tetragonal intermetallic Hf2TiPt9 (space group #123), neutral Pt on the Hf site, 48-atom simulation cell | r²SCAN | mean radial displacement of the defect's first coordination shell (positive outward): 0.017 Å | maximum displacement of a host atom from its unrelaxed position: 0.065 Å